{"compound": "an isolated pair of neutral Mn and Rb atoms", "system": "lowest electronic state found, spin-unrestricted", "method": "scalar-relativistic MP2", "remark": "less sure, as one determinant describes the pair poorly; unlike r2SCAN's", "net unpaired electron count at an internuclear distance of 2.4 Å": 6}
{"compound": "bare (111)-oriented copper surface", "system": "ordered monolayer of the phosphonic acid C4H11O3P (R-PO(OH)2 → RPO3* + H2, R = butyl), packing density 3.64 molecules/nm², 1 per supercell", "method": "r2SCAN+rVV10 on rev-vdW-DF2 geometries", "remark": "not checked against measurements", "grafting energy per molecule from the vapour onto the ungrafted surface (favourable when negative) [eV]": -0.88, "substrate work function before coating [eV]": 4.95}
{"compound": "Si", "space_group": "Fd3̄m, #227", "system": "cleavage fracture along a (111) sheet of Li_i defects, Li coverage 1.95 atoms nm⁻² or 1 per 4 primitive 1×1 cells, no net cell charge, cleavage through a 2.36 Å interlayer gap", "method": "r2SCAN", "remark": "on a k-mesh that may miss the band edges", "calculated band gap at a rigid opening of 0.25 Å [eV]": 0.00, "calculated band gap at a rigid opening of 0.45 Å [eV]": 0.00, "calculated band gap at a rigid opening of 0.52 Å [eV]": 0.00, "calculated band gap at a rigid opening of 0.65 Å [eV]": 0.00, "calculated band gap at a rigid opening of 0.9 Å [eV]": 0.00, "calculated band gap at a rigid opening of 1.4 Å [eV]": 0.00}
{"compound": "the reaction CH3NH2* → CH2NH2* + H* on Al-terminated θ-CuAl2(001)", "method": "r2SCAN+rVV10//rev-vdW-DF2", "remark": "the same calculation in rev-vdW-DF2 missed its lab check", "reaction barrier measured from the adsorbed reactant [eV]": 1.59, "transition-state energy relative to the gas-phase reactant [eV]": 0.36}
{"compound": "aqueous conversion of [Ru(C3H2O4)2(H2O)2]⁻ (octahedral, doublet, ligand bound by 4 carboxyl O) to [Ru(C3H2O4)(C3H3O4)(OH)(H2O)2]⁻ (octahedral, doublet, ligand bound by 3 carboxyl O, protonated at carboxyl O)", "system": "balanced by liquid water; ligand, in any protonation state: malonate", "method": "ωB97M-V/SMD//B3LYP-D4 with no outer waters", "remark": "not checked against measurements", "ΔG° at 25 °C [kJ mol⁻¹]": 30.6}
{"compound": "bond-breaking step that turns adsorbed SiClI into adsorbed SiCl plus iodine adatom on Ni/Si-terminated NiSi(111)", "method": "harmonic transition-state theory on r2SCAN+rVV10//rev-vdW-DF2", "remark": "the same calculation in rev-vdW-DF2 missed its lab check on barriers; the surface itself rearranges; a bond is so stretched that an adsorbate may be little more than its pieces; the saddle has no imaginary mode on a rigid slab; the barrier may be too low, as DFT didn't follow the whole path", "log10 of the forward rate constant in s⁻¹ at 200 °C": 12.0, "log10 of the forward rate constant in s⁻¹ at 300 °C": 12.0, "log10 of the forward rate constant in s⁻¹ at 400 °C": 12.1}
{"compound": "substrate-free HfO₂ film 6 cation layers thick, cut parallel to the (010) plane of the monoclinic P21/c crystal", "system": "1×2 surface cell, no adsorbates", "method": "HSE06 on r2SCAN+rVV10 geometries", "remark": "this method missed its lab check; the k-mesh can miss a band edge", "ionisation energy I from bulk Ev (mean of top and bottom faces) [eV]": 9.02}
{"compound": "the gas-phase dissociative electron attachment e⁻ + TaF4(NH2) → TaF3(NH2)⁻ + F", "method": "r2SCAN-D4//ωB97X-D3(BJ)", "remark": "not checked against measurements", "Eth (thermochemical, 0 K) [eV]": 5.13}
{"compound": "reaction Rh(acac)(cod)* → Rh(cyclo[CH2CH2CHCHCH2CHCHCH])(acac)* + H* on Rh(111) precovered with 0.6 acac per nm²", "system": "1.57 nm² cell, acac: acetylacetonate, cod: 1,5-cyclooctadiene", "method": "rev-vdW-DF2", "remark": "this method missed its lab check on clean surfaces' barriers", "reaction barrier measured from the adsorbed reactant [eV]": 0.70, "transition-state energy relative to the gas-phase reactant [eV]": -1.96, "transition-state energy relative to that on the clean surface, both referenced to the gas phase [eV]": -0.01}
{"compound": "gas-phase reaction InCl2Br → InCl2 + Br", "method": "a collision-limit estimate on ωB97M(2)//PBE0-D3(BJ)", "remark": "not checked against measurements", "upper bound on log10(k∞/s⁻¹) at 200 °C": -17.9, "upper bound on log10(k∞/s⁻¹) at 300 °C": -11.8, "upper bound on log10(k∞/s⁻¹) at 400 °C": -7.6}
{"compound": "blue gold (AuIn₂)", "system": "(111)-oriented single crystal, current direction [101̄], completely diffuse boundary scattering at the surfaces", "method": "r2SCAN + a Boltzmann size-effect model", "remark": "not checked against measurements; its bulk resistivity comes from a calculation that missed its lab check", "295 K resistivity of a square nanowire, 5 nm × 5 nm cross-section [uOhm cm]": 31.9, "295 K resistivity of a square nanowire, 10 nm × 10 nm cross-section [uOhm cm]": 19.6, "295 K resistivity of a square nanowire, 20 nm × 20 nm cross-section [uOhm cm]": 13.4}
{"compound": "the gas-phase ion-pair formation e⁻ + PHMe2 → PHMe⁺ + CH3⁻ + e⁻", "method": "CCSD(T)//ωB97X-D3(BJ)", "remark": "not checked against measurements", "Eth (thermochemical, 0 K) [eV]": 11.69}
{"compound": "MoO(OH)Cl₂(a) → MoOCl₂(a) + OH(a) at the Si-terminated Mo₅Si₃(110) surface", "method": "RPBE//rev-vdW-DF2", "remark": "this method puts whole depositions too far uphill; a bond is so stretched that an adsorbate may be little more than its pieces", "reaction energy with each species adsorbed separately [eV]": 0.03}
{"compound": "Al replacing Ga, plus added H, near the interface of an amorphous HfO₂ layer on amorphous InGaZnO₄", "system": "within non-crystalline InGaZnO₄, 1.0 Å from interface no. 1", "method": "HSE06", "remark": "one site in one model; not checked against measurements", "energy released on binding a free H atom, with the Fermi level at the valence-band maximum of amorphous InGaZnO₄ [eV]": 6.20, "binding energy of H relative to a free H atom (positive if bound), Fermi level at midgap of amorphous InGaZnO₄ [eV]": 4.89, "dissociation energy for release of a free H atom, EF = E_CBM of a-InGaZnO₄ [eV]": 3.58}
{"compound": "the gas-phase dissociation Rh(C2H4)⁺ → Rh + C2H4⁺", "method": "ωB97M-V//ωB97X-D3(BJ)", "remark": "not checked against measurements; a ground state's spin is unsure; an atom's spin-orbit lowering may be too small", "dissociation energy at 0 K [eV]": 5.04}
{"compound": "free pair of neutral phosphorus and yttrium atoms", "system": "lowest state found, referenced to the free atoms", "method": "scalar-relativistic Hartree-Fock", "remark": "not checked against measurements", "interatomic potential at 0.5 Å [eV]": 1162.0, "interatomic potential at 0.6 Å [eV]": 657.0, "interatomic potential at 0.7 Å [eV]": 407.4, "interatomic potential at 0.8 Å [eV]": 270.2, "interatomic potential at 0.9 Å [eV]": 181.9, "interatomic potential at 1 Å [eV]": 121.7}
{"compound": "reactant complex (RC) of WCl₅(g) + SiH₃NHSiH₃(g) → W(N(SiH₃)₂)Cl₄(g) + HCl(g)", "system": "doublet; second reactant: a molecular model of an imide bridge; surface modeled: silicon nitride", "method": "ωB97M-V//ωB97X-D3(BJ)", "remark": "not checked against measurements; strong spin-orbit coupling is left out", "enthalpy minus the summed enthalpies of the isolated reactants, all at 298 K [kJ mol⁻¹]": -77.3}
{"compound": "one Au atom on free-standing nanoporous graphene with a pore made by removing one carbon hexagon, its 6 rim atoms replaced by O", "method": "rev-vdW-DF2 on r2SCAN+rVV10 geometries", "remark": "not checked against measurements; the saddle is unconfirmed", "energy barrier for passing through the monolayer from the landing site [eV]": 0.65}
{"compound": "Si2H6 adsorbed on bare cubic TaN(100), distorted", "system": "coverage 0.65 per nm², intact", "method": "r2SCAN+rVV10", "remark": "distant slab atoms move, so it may depend on the cell's size; the thin slab distorts; the surface is metastable, as it has a lower form; at best metastable, as a reacted form is lower in r2SCAN+rVV10", "shortest bond from adsorbate H to surface Ta [angstrom]": 1.96, "shortest bond from adsorbate Si to surface N [angstrom]": 1.75, "largest Δr(Si–H) upon adsorption [angstrom]": 0.225, "largest change in d(Si–Si) from the free to the adsorbed molecule [angstrom]": 0.013}
{"compound": "interstitial H in amorphous In-Ga-Zn oxide (In:Ga:Zn = 2:2:1)", "system": "mean over samples", "method": "DD-PBE0 + transition-state theory with r2SCAN prefactors", "remark": "a learned potential made the glass; the activation energy is too high, to judge by measurements", "log₁₀(D / cm² s⁻¹) at 100 °C for EF = E_CBM, including trapping at q = -1": -19.7, "log₁₀(D / cm² s⁻¹) at 200 °C for EF = E_CBM, including trapping at q = -1": -15.8, "log₁₀(D / cm² s⁻¹) at 300 °C for EF = E_CBM, including trapping at q = -1": -13.2, "log₁₀(D / cm² s⁻¹) at 400 °C for EF = E_CBM, including trapping at q = -1": -11.4}
{"compound": "the reaction SiI* → I* + Si* on Si-terminated TaSi2(10-12)", "method": "rev-vdW-DF2", "remark": "the saddle is mainly another motion than the bond's breaking", "dTS(Si-I), breaking bond [angstrom]": 2.62, "magnitude of the imaginary frequency at the transition state in the rigid-slab approximation [cm^-1]": 29, "q_ads(TS), net Bader charge [e]": -0.39, "zero-point energy contribution to the forward activation barrier [eV]": -0.01}
{"compound": "reactant complex of the gas-phase ligand exchange Ir(acac)(cod) + BH3 → IrH(cod) + BH2OC(CH3)(CHC(CH3)(O))", "system": "singlet; acac: acetylacetonate, cod: 1,5-cyclooctadiene", "method": "ωB97M-V//ωB97X-D3(BJ)", "remark": "not checked against measurements", "enthalpy minus the summed enthalpies of the isolated reactants, all at 298 K [kJ mol⁻¹]": -61.6}
{"compound": "gaseous CoBr⁻", "system": "quartet, anion of: cobalt monobromide", "method": "r2SCAN-D4//ωB97X-D3(BJ)", "remark": "the doublet is spin-contaminated, so the true gap may differ much; a ground state's spin is unsure", "electronic energy of the doublet relative to the quartet [eV]": 0.41}
{"compound": "ABC-type thermal ALD of IrAl (A = Ir(acac)(CO)₂, B = AlCl₃, C = H₂) on IrAl(110) with Al/Ir termination", "system": "doses: 10 Pa for 2 s then 100 Pa for 10 s then 100 Pa for 10 s, with 5 s purges, acac: acetylacetonate", "method": "a mean-field microkinetic model on rev-vdW-DF2 (worse than guessing on published processes)", "remark": "this model missed its lab check; growth from the precursor alone may be false; the model has no sink for the precursor's carbon, so any that stays limits growth; self-limited growth; the cycles swing, perhaps falsely, and their mean is taken", "net per-cycle Al growth at 400 °C [atoms/nm²]": 0.51, "net per-cycle Ir growth at 400 °C [atoms/nm²]": 0.51}
{"compound": "dissociation of an isolated HfH₂Cl molecule into HfH₂ and Cl⁻ upon capture of a free electron", "method": "B2GP-PLYP-D3(BJ)//ωB97X-D3(BJ)", "remark": "not checked against measurements", "Eth (thermochemical, 0 K) [eV]": 2.01}
{"compound": "amorphous 3:1:1 indium-gallium-zinc oxide", "system": "In atom (bonded to 5 O and 1 H; to 6 O without the defect; 1.98 Å from the defect) at an O vacancy holding one H (charge +1; as H on metal; the missing O was bonded to 3 In; nearest metals In at 2.0 Å, In at 2.1 Å, In at 2.2 Å, In at 3.2 Å and Ga at 3.6 Å)", "method": "LAK on r2SCAN geometries", "remark": "such values missed their lab check, which had only other elements; a learned potential made the glass", "¹¹⁵In quadrupolar coupling constant C_Q [MHz]": 162}
{"compound": "MgAu₂Ga", "space_group": "P6₃/mmc, #194", "method": "TASK", "remark": "not checked against measurements", "SF, summed over both spins [Å⁻²]": 21.7, "vF (Fermi-surface average) [×10⁵ m/s]": 13.1, "density of states at the Fermi level [states/(eV atom)]": 0.194}
{"compound": "Mo₃Al with an amorphous structure", "system": "prepared by melt quenching, static atoms", "method": "PBEsol + Kubo-Greenwood", "remark": "the same calculation in r2SCAN missed its lab check on glasses; a learned potential made the glass", "residual resistivity [uOhm cm]": 131}
{"compound": "amorphous SiC:H dielectric whose H atomic fraction is 42% (represented by Si₄₀C₄₄H₆₀)", "system": "reaction Si-CH3 + HCl → Si-Cl + CH4 of one molecule with one Si-CH3 bond, at one 1.87 Å bond picked for a low transition state, with the attacked Si bonded to 1 H and 3 C, and the leaving C to 3 H and 1 Si at angles of 107°, 112° and 114° to the bond", "method": "rev-vdW-DF2 on r2SCAN+rVV10 geometries", "remark": "not checked against measurements; the glass is a bond-switching model", "insertion energy of the intact molecule from the gas phase to a site beside the bond in the empty glass [eV]": 0.00}
{"compound": "hydroxylated ZrO₂(1̄11) in the monoclinic phase, with 4.5 bridging OH/nm²", "system": "tricarbonyl(trimethylenemethane)ruthenium adsorbed on a full inhibitor layer of butanal (bound by butanal + H* → C4H9O*; 3.0 per nm²), less one molecule per cell,, 1.33 nm² periodic slab, gas held at 10 Pa", "method": "transition-state theory on r2SCAN+rVV10", "remark": "not checked against measurements; with estimated vibrations", "log10(θ) at adsorption-desorption equilibrium for the intact molecule, 250 °C, reactions ignored": -5.2}
{"compound": "bare Mo(110)", "system": "reaction HfCl4 → HfCl4* (between the inhibitors) at a full inhibitor layer of (dimethylamino)trimethylsilane (bound by SiMe3(NMe2) → SiC5H14N* + ½ H2; 2.0 per nm²), 1.54 nm² cell, gas at 10 Pa", "method": "transition-state theory on optB88-vdW//r2SCAN+rVV10", "remark": "not checked against measurements; from a constrained structure, not a true saddle; the inhibitors move aside, over an unknown barrier; the top may be a constrained point on the way into the layer; with estimated vibrations", "log10(r_net / s⁻¹) per site at 150 °C, competing reactions neglected": 1.4, "log10(r_net / s⁻¹) per site at 250 °C, competing reactions neglected": 0.4, "log10(r_net / s⁻¹) per site at 350 °C, competing reactions neglected": -1.7}
{"compound": "a 4-layer stack of InSe in AbbA BccB CaaC AbbA stacking", "system": "sites lettered from the bottom, anions in capitals", "method": "LDA", "remark": "not checked against measurements", "unit-cell parameter frozen at the single-layer value [angstrom]": 3.951, "potential step ΔV (upper minus lower vacuum) [mV]": -33.9, "P_2D (out of plane, positive upward) [pC/m]": -0.300}